Simulation summary

Task: estimate the r2SCAN result for CoFe7B4 (Amm2) (at 12 GPa).
Answer: density of states within about 0.4 eV of the Fermi level 0.518 states/eV per atom, spin polarisation near the Fermi level -33.31 % and largest spin moment on one atom 2.384 μB

Task: estimate the r2SCAN result for Ti$_{3}$Re$_{8}$Al (P3m1) (remark: doubtful: the average over energy may be far from the value at the Fermi level itself, and can even change the other way).
Answer: density of states within about 0.4 eV of the Fermi level 0.755 states/eV per atom

Task: estimate the TM result for Fe$_{2}$AgS$_{4}$ (Fd$\bar{3}$m) (remark: not the ground state).
Answer: density of states within about 0.4 eV of the Fermi level 0.716 states/eV per atom, spin polarisation near the Fermi level -67.18 % and largest spin moment on one atom 1.424 μB

Task: estimate the GAM result for BaPdGa (P21/c).
Answer: density of states within about 0.4 eV of the Fermi level 0.671 states/eV per atom